Simulation summary

[r2SCAN+D3(BJ)] CuAu-type BiNa, neutral antisite sodium on the bismuth sublattice (NaBi), 32-atom cell: density of states within about 0.4 eV of the Fermi level = 0.342 states/eV per atom
[r2SCAN] MoTaN2 (space group P-3m1, trigonal), phosphorus replacing nitrogen (PN) (site 2 of 2), 4.17% P: density of states within about 0.4 eV of the Fermi level = 0.393 states/eV per atom
[r2SCAN] Ru2ZnSi (space group P4/mmm), Fe substituting for Ru, 25% Fe: density of states within about 0.4 eV of the Fermi level = 0.541 states/eV per atom, spin polarisation near the Fermi level = -42.24 %, net spin moment of the cell = 2.567 μB, largest spin moment on one atom = 2.290 μB
[revPBE] CoMoSi (space group F-43m, cubic), neutral antisite silicon on the molybdenum sublattice (SiMo), 24-atom cell (remark: doubtful): density of states within about 0.4 eV of the Fermi level = 0.881 states/eV per atom
[PBE+D3(BJ)] PtSeTe (space group P3m1, trigonal), neutral antisite selenium on the tellurium sublattice (SeTe), 27-atom cell: density of states within about 0.4 eV of the Fermi level = 0.327 states/eV per atom
[SCAN] BaMg14Ga (space group Amm2): density of states within about 0.4 eV of the Fermi level = 0.466 states/eV per atom
[LDA] titanium monosulfide (TiS) (space group P63/mmc, hexagonal), molybdenum replacing titanium (MoTi), 1 in 18: density of states within about 0.4 eV of the Fermi level = 0.558 states/eV per atom
[LDA] Sb2MnFeO6 (space group R3) (remark: not the ground state; doubtful): density of states within about 0.4 eV of the Fermi level = 0.384 states/eV per atom, spin polarisation near the Fermi level = -75.93 %